We ran PBEsol on a lone Pt adatom on Pt(111) precovered with 0.25 ML of Cl (remark: the adatom is metastable, as it's lower once it enters or rearranges the surface; the clean slab's structure differs between functionals; the added element's arrangement is assumed) and found that its shortest distance to an Cl atom at the most stable adsorption site is 2.24 Å, its height above the topmost atom of the clean surface at the most stable adsorption site is 0.41 Å, its q_Bader at the most stable adsorption site is 0.25 e and its absolute value of the Hirshfeld-projected spin moment on the adatom, most stable site is 0.00 μB. When a lone In adatom on Cl/Si(111) with every first-layer Si atom bearing one Cl is calculated with r2SCAN+rVV10 (remark: may depend on the cell and k-mesh), the d_min(adatom–Cl) at the saddle point of the lowest-energy hopping path is 2.76 Å, the zTS − z_top(clean) for the lowest-barrier hop is 1.69 Å and the unsigned Hirshfeld spin moment of the adatom in the transition state for the easiest hop is 0.00 μB.